First-principles data

PBE run on fcc Pt finished: elastic modulus C44 = 66.63 GPa; vs lab value: C44 = 77 GPa (fcc)
LDA run on Al3In3N5P (#156), +2.4% isotropic strain within the (0001) plane finished: mean density of states in a window of roughly ±0.4 eV centred on E_F = 0.081 states/eV per atom
HSE06@PBE run on rock-salt ZnO (#225), +3% [110]/[001] shear strain finished: calculated smallest direct gap = 3.276 eV; vs lab value: unstrained ZnO (P63mc): band gap = 3.44 eV
GW (G₀W₀@PBE) run on GaSBr (#59), -1.2% strain applied along the [010] axis finished: calculated energy gap = 2.4 eV